Calculated properties

optB88-vdW//rev-vdW-DF2 gives Co(CO)3(NO)* → Co(CO)2(NO)* + CO* on CoSi2(111) with Si termination and a N(CH3)2 precoverage of 2.7 per nm² (periodic surface cell of 1.12 square nanometres) (remark: the same calculation in rev-vdW-DF2 missed its lab check on clean surfaces' barriers; DFT didn't follow the whole path; the clean surface's value is doubtful; it binds differently on the clean surface) a change in transition-state energy from the clean surface, with both energies relative to the gas of -0.32 eV.